Simulation summary

Experiment gives Zr(BH4)4 (P-43m) a density of 1.13 g/cm³.
Task: estimate the r2SCAN+rVV10 result for Zr(BH₄)₄ in P4̄3m, #215.
Answer: energy above the hull (EAH) 0.0 meV per atom, cohesive energy 3.46 eV/atom and ρ 1.30 g cm⁻³

Task: estimate the r²SCAN result for Y₅Pd₆In₁₁ in Cmmm, #65.
Answer: Y 4d partial density of states at the Fermi level per eV per Y atom 0.52, Pd 4d partial density of states at the Fermi level per eV per Pd atom 0.18, In 5s partial density of states at the Fermi level per eV per In atom 0.041 and In 5p partial density of states at the Fermi level per eV per In atom 0.25

Q: What does r²SCAN give for Nb₂AlC MAX phase?
A: The average Bader volume per Nb atom is 14.6 Å3, the average Bader volume per Al atom is 18.0 Å3 and the average Bader volume per C atom is 11.0 Å3.

Q: What does HSE06 give for Ba₂AlZrS₅ in Cmc2₁, #36?
A: The largest sphere-integrated Zr moment magnitude is 0.17 μB.